DFT results

## Ga_i near the a-HfO2/a-InGaZn4O7 interface, 5.0 Å into the amorphous HfO2 from interface 1, bonded to 6 O at charge +3
DFT (r2SCAN) results
remark: one site in one model; shallow levels aren't counted
stable charge across the gap of amorphous InGaZn4O7: 3 e